First-principles data

When substitutional Na on the Al site (NaAl) in sapphire (aluminium oxide) (charge -1, spin 1/2, about C1 symmetry, nucleus: Al with 6 O at 1.86 to 1.97 Å, 2.92 Å from the atom with the most spin) is calculated with r2SCAN on HSE06 geometries, the ²⁷Al nuclear quadrupole coupling constant (NQCC) is 1.25 MHz and the Voronoi spin population of the atom is -0.003 electrons.

We ran DFT (LDA) on antipolar Pbca-Hf0.25Zr0.75O2 with 3.12% of the host cations replaced by calcium and 1.56% of the oxygen sites left vacant to compensate (stress-free, one quasi-random Zr24Hf7CaO63 cell) (remark: not checked against measurements) and found that its theoretical band-gap energy (counting any defect levels) is 3.62 eV.

We ran DFT (r2SCAN) on N-vacancy-assisted migration of N-site Ga in TiAlN2 (I4_1/amd, No. 141) (an ordered alloy) (remark: this method missed its lab check; diffusion in real samples may be far faster) and found that its Q with thermal equilibrium vacancies (relative to N2) is 6.99 eV.

When the reaction HfCp2(NH)* → HfCp2* + NH* on Hf/N-terminated HfN(100) is calculated with harmonic transition-state theory on rev-vdW-DF2 (remark: this method missed its lab check on barriers; the barrier may be far too high, as the path may not begin at the reactant's lowest pose), the log10 of the reverse rate coefficient in s⁻¹ per surface site at 300 °C, for unit coverages of the reacting species is 7.9.

When an O atom (neighbours Zn at 1.88 Å (which has 4 O), Zn at 1.93 Å (4 O), Zn at 2.11 Å (4 O), In at 2.13 Å (3 O); 2.5 Å from the defect) at an O vacancy (charge 0; the missing O was bonded to 2 In and 2 Zn; nearest metals In at 1.9 Å, In at 1.9 Å, Zn at 2.2 Å, Zn at 2.3 Å and Ga at 3.4 Å) in amorphous InGaZnO4 cooled from the melt at 3 K/ps is calculated with DFT (r2SCAN) (remark: such values missed their lab check; a learned potential made the glass; the sign means little, as η is near 1), the C_Q (e²qQ/h) of ¹⁷O is 3.45 MHz and the η (EFG) is 0.94.

We ran hybrid DFT (HSE06) on interstitial C near the interface of SiO2 on the polar faces of 4H-SiC (4.5 Å into the amorphous SiO2 from interface 2, the C face, (000-1), of 4H-SiC against SiO2, bonded to 1 O + 1 Si at charge +2, bonded to 1 O + 2 Si at charge -2) (remark: one site in one model; one charge is only metastable; includes a wider rearrangement of the stack; its rebonding leaves an atom further out short of a bond; involves a charge that breaks a bond of the interface's own; not converged with the cell's size; this method missed its lab check) and found that its -1/-2 trap level above the valence band edge of 4H-SiC is 3.81 eV, its E_CBM − ε(-1/-2) in 4H-SiC is -0.67 eV, its thermodynamic transition level ε(-1/-2) relative to the valence band maximum of amorphous SiO2 is 5.99 eV and its EC − Et (-1/-2, a-SiO2) is 1.48 eV.

When an O atom (neighbours Ga at 1.85 Å (which has 4 O), In at 2.15 Å (5 O), In at 2.28 Å (6 O)) in amorphous multicomponent oxide with In, Ga and Zn cations in a mole ratio of 3:2:1 (defect-free, quenched sample 6) is calculated with LAK ΔSCF on r2SCAN geometries (remark: not checked against measurements; a learned potential made the glass), the XPS chemical shift ΔEb of the O 1s level relative to its mean in the defect-free film is 0.04 eV.

When the wet-etch step in which HF and H3O⁺ in water jointly break the Sc-N bond of the ScN cluster model Sc(OH)F(H2O)-NHSc(OH)2(H2O) (3 further explicit waters, etchant at 1 mol/L, its parts already together, a path on which the metal first binds the new group) is calculated with PBE0-D3(BJ)/SMD//B3LYP-D4 (remark: this method missed its lab check; the metal has fewer neighbors than in many solids, so may react far more easily than its film; the metal may hold too few waters; ωB97M-V's barriers on metals are below measured ones; forms with a further bridge, which can be much lower, were left out), the overall free-energy barrier ΔG‡ (25 °C, largest climb from the reactants or any earlier minimum) is 46.9 kJ/mol and the common logarithm of the transition-state theory (TST) rate per bond per second with 1 molar pre-associated etchant at 25 °C is 4.6.

When the surface reaction CH3OH_ads → CH3O_ads + H_ads on Mo(321) with 3.6 × 10¹⁴ cm⁻² of preadsorbed N(CH3)2 (1.11 nm² cell) is calculated with RPBE//rev-vdW-DF2, the Ea,rev (from separately adsorbed products) is 1.97 eV and the difference in gas-referenced transition-state energy between the covered and clean surfaces (covered − clean) is 1.01 eV.

When Ag solute at the CSL-matched Mo(110)‖Ru(0001) interface (one solute atom per 1.05 nm², matched at 15:16 surface cells, rotated by 24.7°, Ru strained by 3% and 0.9%) is calculated with DFT-PBEsol (remark: the same calculation in r2SCAN missed its lab check; an idealized interface, with no sites tried inside the Ru), the Δ(2γ_int) per solute atom in the Rice-Wang model, solute on the Ru fracture surface (negative = embrittling) is -1.00 eV.

When the gas-phase ligand exchange NiH(tmeda)Cl + BH3 → NiH2(tmeda) + BH2Cl (tmeda: tetramethylethylenediamine) is calculated with transition-state theory with Eckart tunneling on PBE0-D3(BJ)//ωB97X-D3(BJ) (remark: not checked against measurements; in ωB97M-V at 300 °C it's limited by the products' separation, so only an upper bound; a ground state's spin is unsure; needs a change of spin, so may be far slower; overstated, as the saddle lies below the reactants; the pair may be trapped as a complex), the log10 k (k in cm³ molecule⁻¹ s⁻¹, 100 °C, triplet path, high-pressure limit) is -16.7, the log10 k (k in cm³ molecule⁻¹ s⁻¹, 200 °C, triplet path, high-pressure limit) is -15.2, the log10 k (k in cm³ molecule⁻¹ s⁻¹, 300 °C, triplet path, high-pressure limit) is -14.1 and the log10 k (k in cm³ molecule⁻¹ s⁻¹, 400 °C, triplet path, high-pressure limit) is -13.4.

When initially bare rutile TiO2(110), after replacing 2.6 O per nm² by S (1.15 nm² cell) is calculated with rev-vdW-DF2//r2SCAN+rVV10 (remark: sensitive to the slab's thickness), the E_vac(modified) − E_vac(unmodified), each relative to the potential deep in the slab is 0.23 eV.